DFT results

Compound  Symmetry  System  Theory  Remark  Ideal strength under uniaxial strain (first maximum of the true stress) [GPa]  ε_eng at peak tensile stress [%]
SiC  F-43m  in uniaxial strain normal to (100), lateral lattice held  RPBE  not checked against measurements; in r2SCAN an instability sets in before the peak  83.3  33